Simulation summary

We ran DFT (r2SCAN) on the (110) facet of tetragonal Ca2 Y1 Zn3 (P4/mmm) (10.1 Å film) and found that its work function is 3.27 eV.
When a neutral Cs vacancy (VCs) in tetragonal Cl5 Cs2 Ni1 (I4mm) (32-atom cell) is calculated with N12, the calculated widest gap in the density of states around E_F is 0.288 eV and the calculated electronic gap between occupied and empty levels is 0.000 eV.
We ran r2SCAN+SOC on trigonal Ge6 Sb1 Sc9 (P-31m) (far pair) and found that its N(E) within ~0.4 eV of E_F is 0.606 states/eV per atom.
When a neutral Se-on-Te antisite (SeTe) in trigonal Hf1 Se2 Te2 Ti1 (P-3m1) (54-atom cell) is calculated with r2SCAN+D3(BJ), the mean outward displacement of first-shell atoms from the defect site is -0.039 Å and the maximum atomic displacement in the host lattice is 0.041 Å.
We ran rVV10 on trigonal Hf3 S2 Te4 (P3m1) (remark: doubtful) and found that its N(E) within ~0.4 eV of E_F is 0.236 states/eV per atom.
We ran PET-OMat-S (machine-learned potential) on tetragonal Al2 Ca1 Zn2 (P4/nmm) and found that its G_H is 24.52 GPa, its Hill-averaged Young's modulus is 64.36 GPa, its C11 is 81.14 GPa, its C12 is 33.12 GPa, its C13 is 51.65 GPa and its C33 is 86.71 GPa.
When cubic Co1 Fe7 (Fm-3m) is calculated with DFT (PBEsol) (remark: doubtful), the magnetization M is 0.38 Bohr magnetons per atom.
We ran DFT (PBEsol) on Be8Se7O (P3m1) and found that its m_h* (harmonic average over directions) is 0.451 m₀, its G_H is 56.38 GPa, its Hill-averaged Young's modulus is 139.0 GPa, its maximum zone-centre vibrational frequency of the computational cell is 610.4 cm⁻¹, its median energy of optical transitions is 6.435 eV and its E_mix (ref. BeO and BeSe, both P63mc) is 126.3 meV atom⁻¹.
We ran DFT (PBEsol) on the (11-20) facet of hexagonal C1 Ni3 (P6322) (6.8 Å film) and found that its work function is 4.67 eV.
We ran PET-OMAD-S (machine-learned potential) on a neutral Zn vacancy (VZn) in cubic Pt1 Zn3 (Pm-3m) (32-atom cell, Zn-rich) and found that its ΔE_f is 0.97 eV.
When Se substituting for Cl in Ba4As2ClI (P2/m) (1 in 4) is calculated with DFT (PBEsol), the total spin magnetic moment of the cell is 0.996 Bohr magnetons and the largest atomic spin magnetic moment is 0.191 Bohr magnetons.
When the (11-20) facet of rhombohedral Bi2 Cs5 Cu1 (R-3m) (12.9 Å film) is calculated with DFT (PBEsol), the surface energy is 0.21 J/m2.